## m-HfO2, W-O pair (W_Hf–O_i), charge -1, spin 1/2, about C1 symmetry, nucleus: Hf with 8 O at 2.06 to 2.44 Å, 3.4 Å from the atom with the most spin
HSE06 results
Voronoi spin population of the atom: 0.004 electrons
s-orbital spin population in the atom's PAW sphere: 0.001 electrons
d-orbital spin population in the atom's PAW sphere: 0.003 electrons